Calculated properties

* indium phosphide, Cd–S defect pair (CdIn–SP), charge 0, atom: S with 3 In at 2.60 Å and 1 Cd at 2.70 Å, part of the defect: r²SCAN ΔSCF (remark: such values missed their lab check, which had only other elements; one k-point can split like atoms by about 0.3 eV) S 2p core-level shift with respect to S_P in the +1 charge state -0.42 eV, initial-state contribution to the S 2p core-level shift relative to substitutional S on the P site in charge state +1 -0.46 eV, final-state relaxation contribution to the S 2p BE shift (reference: S on the P sublattice at charge +1) 0.04 eV
* monoclinic hafnium oxide, Al–S defect pair (AlHf–SO), charge +3, on the O site with 3 Hf at 2.04 to 2.14 Å, atom: S with 2 O at 1.57 to 1.61 Å, 1 Al at 2.30 Å and 2 Hf at 2.68 to 3.32 Å, part of the defect: r²SCAN ΔSCF (remark: such values missed their lab check, which had only other elements) S 2p core-level shift with respect to S_O in the 0 charge state 6.02 eV, initial-state contribution to the S 2p core-level shift relative to substitutional S on the O site in charge state 0 5.60 eV, final-state relaxation contribution to the S 2p BE shift (reference: S on the O sublattice at charge 0) 0.42 eV
* CuAu-I ordered InGaAs2 (P-4m2), S on As's site next to a vacancy of Ga, In and Ga in alternate (001) planes (the real alloy is mostly random), charge -2, atom: S with 1 Ga at 2.35 Å and 2 In at 2.56 Å, part of the defect: r²SCAN ΔSCF (remark: such values missed their lab check, which had only other elements; one k-point can split like atoms by about 0.3 eV) S 2p core-level shift with respect to S_As in the +1 charge state -1.16 eV, initial-state contribution to the S 2p core-level shift relative to substitutional S on the As site in charge state +1 -1.31 eV, final-state relaxation contribution to the S 2p BE shift (reference: S on the As sublattice at charge +1) 0.15 eV